{"compound": "Cd4SnSe5", "space_group": "I4/mmm", "method": "DFT-r2SCAN", "min. optical phonon freq. at Γ (imag. as negative) [cm⁻¹]": 34.30}
{"compound": "In2Ge2ScGaSe6", "space_group": "C2", "method": "DFT-HSE06", "min. optical phonon freq. at Γ (imag. as negative) [cm⁻¹]": -104.2}
{"compound": "CsScTe2", "space_group": "P63/mmc", "method": "DFT (LDA)", "min. optical phonon freq. at Γ (imag. as negative) [cm⁻¹]": 34.16}
{"compound": "ZrPtAg", "space_group": "I4mm", "method": "DFT-r2SCAN", "min. optical phonon freq. at Γ (imag. as negative) [cm⁻¹]": 111.7}
{"compound": "NbAs (niobium arsenide)", "space_group": "I41md", "system": "(110) plane strained biaxially by -2%", "method": "DFT-r2SCAN", "min. optical phonon freq. at Γ (imag. as negative) [cm⁻¹]": 150.8}
{"compound": "W4Si3Ge", "space_group": "C2/m", "method": "PET-MAD-S 1.6 (machine-learned potential)", "min. optical phonon freq. at Γ (imag. as negative) [cm⁻¹]": 100.9}
{"compound": "Ti2CrFe", "space_group": "Fm-3m", "method": "MACE-MPA-0 (machine-learned potential)", "min. optical phonon freq. at Γ (imag. as negative) [cm⁻¹]": 221.6}
{"compound": "TaCu2", "space_group": "I4/mmm", "method": "vdW-DF-C09", "min. optical phonon freq. at Γ (imag. as negative) [cm⁻¹]": 144.7}